Simulation summary

Task: estimate the optB86b-vdW result for orthorhombic Ni2ScLa (No. 38) (remark: doubtful: it includes the strain energy of another functional's geometry).
Answer: E_form -0.38 eV atom⁻¹

Q: What does PBEsol give for cubic Li7Ni (No. 225)?
A: The E_form is 0.10 eV atom⁻¹.

Q: What does LDA give for CsRbTeF6 (P3) (remark: doubtful: it includes the strain energy of another functional's geometry)?
A: The E_form is -2.59 eV atom⁻¹.

Task: estimate the OFR2 result for tetragonal Cu2BeGeTe4 (No. 82).
Answer: E_form -0.18 eV atom⁻¹

Q: What does BLYP give for TaWNb2C4 (P3m1) (remark: doubtful: it includes the strain energy of another functional's geometry)?
A: The E_form is -0.25 eV atom⁻¹.

Task: estimate the PBEsol result for orthorhombic magnesium germanium diphosphide (No. 33).
Answer: E_form -0.30 eV atom⁻¹

Task: estimate the vdW-DF-cx result for monoclinic PbSrBa2Te4 (No. 10).
Answer: E_form -1.53 eV atom⁻¹

Q: What does PET-OMat-S (machine-learned potential) give for orthorhombic ordered Ta0.5Nb1.5Ru3 (No. 38)?
A: The E_form is -0.12 eV atom⁻¹.